First-principles data

With GGA-PBEsol, we obtain for LaRh$_5$ (P6/mmm) a density of states within about 0.2 eV of the Fermi energy of 1.224 states/eV per atom.

With LAK, we obtain for LaLuSc$_2$O$_6$ (P$\bar{3}$m1) ((0001) in-plane biaxial strain of +1%) a CBM effective mass of 0.96 mₑ.

With GGA-PBE, we obtain for LiLaW$_2$Se$_8$ (I$\bar{4}$) a theoretical E$_g$^dir of 0.413 eV.

With r2SCAN meta-GGA, we obtain for Nb2WO6 (P42/mnm) a volume of 11.6 Å3/atom.

Calculations on a freestanding sheet of Cr$_3$S$_4$ with GGA-PBEsol yield a density of states within about 0.2 eV of the Fermi energy of 0.576 states/eV per atom, an electron spin polarization in an energy window around E$_F$ of 58.91 % and a largest local spin magnetic moment μ$_{spin}$ of 2.871 μB.

Calculations on ilmenite-type sodium niobate (R$\bar{3}$) with HSE06@PBE yield a theoretical E$_{gap}$ of 6.10 eV. When NaNbO3 (Pbcm) is measured, the band gap is 3.4 eV (photoconductivity).

Calculations on FeCoB$_2$ (P2$_1$/m) (ε_[100] = +3%, uniaxial) with DFT-LDA yield a net spin moment of 0.26 μ_B/atom.

Calculations on Y$_2$InN$_3$ (P$\bar{3}$m1) with DFT-LDA (remark: doubtful: it includes the strain energy of another functional's geometry) yield an enthalpy of formation of -1.46 eV atom⁻¹.